DFT results

formula	space group	system	theory	redness a*	yellowness b*	chroma C*	share of sunlight that a flat surface absorbs [%]	transmittance of daylight through a film 10 nm thick [%]	width of the hyperbolic range of photon energy [eV]
hexagonal NbMoTe4	P-6m2, no. 187	wavelength: 3540, thickness: 10	DFT-r2SCAN	-3	2	4	59	27	0.03